First-principles data

compound; space group; functional; rise of pressure for each kelvin at fixed volume and 300 K by a learned potential [MPa/K]
LaYSi₂O₇; C2; PET-MAD; 0.92
InVF6; Imma; PET-OMat; 0.03
MnWO₃F₃; P1; PET-OMat; 1.33